Simulation summary

With DFT-r2SCAN, we obtain for the Sr-Mg-Ag-Zn compound SrMgAg₂Zn₂ in No. 164 an ωp of 5.98 eV, a vF,rms of 8.68 ×10⁵ m/s, a product of resistivity and mean free path of 12.8 ×10⁻¹⁶ Ω m², a min. plasma freq. of 3.91 eV, a maximum plasma frequency of 6.78 eV and a figure of merit ρλ along the optimal transport axis of 10.3 ×10⁻¹⁶ Ω m².

Calculations on La₆ZnSe₅ (lanthanum zinc selenide) in No. 12 with r²SCAN+rVV10 yield a density of states at the Fermi energy of 0.51 per eV per atom.

Calculations on K2Al2As2O7 in P-3m1 with DFT-r2SCAN yield a K 3p electron count per atom (filled states) of 6.0, a band center ε_3p − E_VBM of occupied K states of -11.76 eV, an Al 3p electron count per atom (filled states) of 0.7, a band center ε_3p − E_VBM of occupied Al states of -3.35 eV, an As 4s electron count per atom (filled states) of 1.3 and a band center ε_4s − E_VBM of occupied As states of -6.55 eV.

Calculations on the La-Ir-Ag-Au compound La₂IrAgAu in No. 129 with DFT-r2SCAN yield an interband part of Im ε(ω) at a photon energy of 0.5 eV of 52, an interband part of Im ε(ω) at a photon energy of 0.75 eV of 35, an interband part of Im ε(ω) at a photon energy of 1 eV of 20, an interband part of Im ε(ω) at a photon energy of 1.25 eV of 18, an interband part of Im ε(ω) at a photon energy of 1.5 eV of 24 and an interband part of Im ε(ω) at a photon energy of 2 eV of 16.

With DFT-r2SCAN, we obtain for Ba₆ZnRu₂O₁₂ (barium zinc ruthenium oxide) in No. 12 a Néel temperature TN of 58 K, a MFA critical temperature Tc of 295 K and a paramagnetic Curie temperature θp of -311 K.

Calculations on RbBe₂MnCl₈ (rubidium beryllium manganese chloride) in No. 2 with r²SCAN+U+rVV10 yield an atomic volume of 22.4 Å³ per atom.

Calculations on Nb₂Mo₂C₃ (niobium molybdenum carbide) in No. 12 with DFT-r2SCAN yield a Nb 4d electron count per atom (filled states) of 4.0, a niobium 4d band centre (filled states only, Fermi level at zero) of -4.18 eV, a Mo 4d electron count per atom (filled states) of 5.0, a molybdenum 4d band centre (filled states only, Fermi level at zero) of -3.67 eV, a C 2p electron count per atom (filled states) of 3.2 and a carbon 2p band centre (filled states only, Fermi level at zero) of -5.14 eV.

With DFT-HSE06, we obtain for PbOs(PO₄)₂ in No. 12 a computed electronic band gap of 1.93 eV.

Calculations on Y₂Au₂GeSi in No. 156 with DFT-HSE06 yield a computed electronic band gap of 0.00 eV.

With DFT-r2SCAN, we obtain for Ir2VGa in P4/mmm a maximum local spin magnetic moment μ_spin within a sphere of 0.70 Bohr magnetons.

Calculations on YNi₄As₂ (yttrium nickel arsenide) in No. 136 with DFT-r2SCAN yield a ρλ figure of merit along the worst transport axis of 22.1 ×10⁻¹⁶ Ω m².

Calculations on the Mg-Pd-Bi compound Mg₃PdBi in No. 11 with DFT-r2SCAN yield an interband part of Im ε(ω) at a photon energy of 3 eV of 16 and an interband part of Im ε(ω) at a photon energy of 5 eV of 5.3.